V4AlS8 (F-43m, cubic), bromine on the sulfur site (4-fold site), 1 in 16 | PBEsol | substitutional energy 0.3 eV
ZrTi2PdO (I4/mcm, tetragonal), chlorine on the oxygen site, 1 in 6 | HSE06 | substitutional energy 5.7 eV
alpha-SrSiO3, hydrogen on the oxygen site (site 4 of 5), 1 in 18 | MACE-MPA-0 (machine-learned potential) | substitutional energy 4.9 eV
β-LiAlH4 (001), 13.0 Å film | PBEsol | surface energy σ 0.2 J/m^2
Sc2SbTe (R3m, rhombohedral) | PET-OMat-S (machine-learned potential) (remark: without LO-TO splitting) | highest-frequency Γ mode without LO–TO splitting 219 cm^-1
Pt2Ni3Al5 (101) (P4/mmm, tetragonal), 11.6 Å film | r2SCAN+rVV10 | work function 4.4 eV
ScIn2CrO6 (R3) | PBEsol+DMFT | largest local d moment surviving at long times in the paramagnet 2.937 Bohr magnetons | maximum instantaneous local moment of a d shell 3.067 Bohr magnetons
Hg2Zn3Se2Te3 (11-20) (R3m, rhombohedral), 8.6 Å film | HISS | valence band maximum below the vacuum level 6.1 eV
SnGe4STe4 (Cm, monoclinic) | PBEsol | unit cell dimension a 7.213 Å | lattice constant b 4.137 Å | c 17.30 Å | volumetric mass density 6.170 g/cm3 | mean NN distance 2.783 Å | mean Te–neighbor distance (3 nearest neighbors) 2.842 Å
RuAl2 (001) (Fddd, orthorhombic), 8.8 Å film | HSE06 (remark: doubtful) | work function 4.5 eV
A-type Y2O3 (P-3m1), Ru substituting for Y, 1 in 12 | PBEsol | calculated width of the largest electronic gap close to EF 1.431 eV | calculated energy separation between the highest filled and lowest empty states 0.000 eV [measured: undoped Y2O3 (Ia-3): band gap = 5.6 eV (approximate)]
BaGaAlTe4 (P4/nbm), (100) surface, 4.2 Å film | HSE06 | calculated minimum vertical band gap 2.655 eV